Computed values

At the r2SCAN level, the (112) facet of Ac2Te3S2 (space group C2) (remark: may be polar) shows a surface energy per unit area of 0.4 J m⁻².